r2SCAN predicts that rock-salt CaO [Fm-3m] has a theoretical density of 3.39 g cm⁻³, an energy relative to the most stable decomposition products of -968 meV per atom and a cohesive energy Ec of 5.68 eV/atom. Experiment gives it a density of 3.34 g/cm³ (cubic, 298 K) and a cohesive energy of 5.5 eV per atom (cubic, atomization enthalpy at 298 K, thermochemical cycle).
r2SCAN gives HgLiRbS2 [I-4m2] a theoretical density of 4.85 g cm⁻³, an energy relative to the most stable decomposition products of 5 meV per atom and a cohesive energy Ec of 2.76 eV/atom.
r2SCAN predicts that Al3Ni4Mn [Im-3m] has a theoretical density of 6.48 g cm⁻³, an energy relative to the most stable decomposition products of 24 meV per atom, a cohesive energy Ec of 4.64 eV/atom and a DOS at the Fermi level of 0.37 per eV per atom.
r2SCAN gives Bi2LaO4Br [P4/mmm] a theoretical density of 7.83 g cm⁻³, an energy relative to the most stable decomposition products of -48 meV per atom and a cohesive energy Ec of 4.77 eV/atom.